ordered Al0.5Ga0.5TaO4 (space group #8); DFT-PBEsol; ΔE_f -2.74 eV per atom
TiMoS3Se (space group #8); rVV10; ΔE_f -0.96 eV per atom
ordered Cs2NaP0.5As0.5 (space group #187); DFT-PBEsol; ΔE_f -0.30 eV per atom
ScCuSTe (space group #12); DFT-HSE06; ΔE_f -1.24 eV per atom